Calculated properties

According to r2SCAN, cubic cadmium pyrotantalate (Cd2Ta2O7) in Fd-3m has a G-modulus of 94 GPa and an E of 239 GPa.
According to PBEsol, orthorhombic intermetallic CaMg4Zn in Pmma has a G-modulus of 16 GPa and an E of 42 GPa.
At the r2SCAN level, orthorhombic Er4GeTe3 in Cmmm shows a G-modulus of 41 GPa and an E of 102 GPa.
According to r2SCAN, cubic niobium(II) oxide (NbO) in Pm-3m has a G-modulus of 159 GPa and an E of 395 GPa.
According to PBEsol, YTiNi in P4/nmm has a G-modulus of 36 GPa and an E of 97 GPa.
At the r2SCAN+rVV10 level, monoclinic bismuth scandium telluride BiSc3Te3 in P21/m shows a G-modulus of 27 GPa and an E of 68 GPa.
According to r2SCAN, NiZr2N2 in I4/mmm has a G-modulus of 139 GPa and an E of 349 GPa.
At the r2SCAN+rVV10 level, tetragonal barium triselenide (BaSe3) in P-421m shows a G-modulus of 23 GPa and an E of 58 GPa.
According to r2SCAN+rVV10, orthorhombic Rb3Y(BO3)2 in Pnnm has a G-modulus of 32 GPa and an E of 86 GPa.
According to r2SCAN+D4, monoclinic lithium zirconium sulfide Li2ZrS3 in C2/m has a G-modulus of 35 GPa and an E of 86 GPa.
According to r2SCAN, Sc3AsTe3 in P21/m has a G-modulus of 31 GPa and an E of 76 GPa.
According to r2SCAN, monoclinic intermetallic Sr3CaPt in Cm has a G-modulus of 10 GPa and an E of 25 GPa.
At the r2SCAN+rVV10 level, orthorhombic potassium lithium telluride K2Li2Te5 in Cmcm shows a G-modulus of 11 GPa and an E of 27 GPa.
According to r2SCAN+D4, trigonal intermetallic ZnAl2 in P-3m1 has a G-modulus of 32 GPa and an E of 86 GPa.
At the r2SCAN+rVV10 level, tetragonal mercury indium telluride HgIn4Te3 in I4/mcm shows a G-modulus of 15 GPa and an E of 40 GPa.
At the r2SCAN level, cubic bismuth iridium oxide Bi4Ir6O19 in I23 shows a G-modulus of 53 GPa and an E of 138 GPa.
According to r2SCAN, tetragonal copper mercury tin telluride Cu2HgSnTe4 in I-42m has a G-modulus of 21 GPa and an E of 54 GPa.
At the r2SCAN level, Mg3Zn2Ga3 in Pmmm shows a G-modulus of 23 GPa and an E of 60 GPa.
According to r2SCAN, BiPd2O4 in P-1 has a G-modulus of 51 GPa and an E of 131 GPa.
At the r2SCAN+rVV10 level, orthorhombic CaAg2SiSe4 in I222 shows a G-modulus of 12 GPa and an E of 34 GPa.
According to r2SCAN+rVV10, monoclinic strontium dialuminate (SrAl4O7) in C2/c has a G-modulus of 52 GPa and an E of 136 GPa.
According to r2SCAN+rVV10, orthorhombic lanthanum zinc telluride La4ZnTe3 in Cmmm has a G-modulus of 27 GPa and an E of 69 GPa.
At the r2SCAN+rVV10 level, ZrBi2 in Pnnm shows a G-modulus of 44 GPa and an E of 111 GPa.
At the r2SCAN level, orthorhombic scandium nickel silicide ScNiSi in Pnma shows a G-modulus of 79 GPa and an E of 200 GPa.